{"compound": "Hf2Fe3Sn", "space_group": "P63/mmc", "method": "PET-OMat-S (machine-learned potential)", "lowest optical phonon at the zone centre (negative if imaginary) [cm⁻¹]": 49.43}